Simulation summary

Within r2SCAN ΔSCF on r2SCAN+rVV10 geometries, a surface Cu atom (bonded to 9 Cu, and to P of the adsorbate; level with the adsorbate-free surface's top heavy atom) beside reacted POCl3 (split into Cl2OP (on Cu) and Cl (on Cu)) on clean Cu(111) (coverage 1.14 per nm²) (remark: its lab check passed, but had no case like this; other products may be lower) is found to have a Cu 2p3/2 binding energy (referenced to the Fermi level, calibrated to one measured line) of 933.18 eV, a binding energy offset of the copper 2p3/2 photoemission peak from the substrate's own peak of 0.38 eV, a Cu 2p3/2 initial-state shift vs. the substrate line of 0.49 eV and a screening component of the substrate-referenced copper 2p3/2 binding-energy shift of -0.11 eV.